Calculated properties

| compound | case | method | remark | result |
|---|---|---|---|---|
| a-InGaZnO4 at a low density of 4.75 g/cm³ | O atom (bonded to 2 In and 1 Zn; 3.13 Å from the defect) at an O vacancy (charge +2; the missing O was bonded to 2 In and 1 Ga; nearest metals In at 1.9 Å, In at 2.5 Å, Ga at 2.7 Å, Ga at 3.4 Å and In at 3.8 Å) | r2SCAN | such values missed their lab check; a learned potential made the glass; the sign means little, as η is near 1 | C_Q(¹⁷O) 4.93 MHz; EFG tensor asymmetry 0.90 |
| amorphous In-Ga-Zn oxide (In:Ga:Zn = 1:1:2) | O atom (bonded to 1 In, 1 Ga and 1 Zn; 3.32 Å from the defect) at an O vacancy (charge +2; the missing O was bonded to 2 Ga and 1 Zn; nearest metals Ga at 2.1 Å, Zn at 2.4 Å, Zn at 3.1 Å, Ga at 3.2 Å and Zn at 3.5 Å) | HSE06 on r2SCAN geometries | such values missed their lab check; a learned potential made the glass | C_Q(¹⁷O) 5.14 MHz |